First-principles data

crystal, symmetry, theory, result
Cd2PtAg, Pmmm, r2SCAN meta-GGA, transverse speed of sound in a polycrystal 1.594 km/s; elastic Debye temperature 205.0 K
Mn2FeIn, P4/mmm, GGA-PBEsol, density of states within about 0.2 eV of the Fermi level 1.028 states/eV per atom; mean Fermi velocity 2.263 10⁵ m/s; spin polarisation near the Fermi level 19.43 %; shear modulus (Hill average) 61.43 GPa; Young's modulus (Hill average) 155.9 GPa; elastic constant C11 177.4 GPa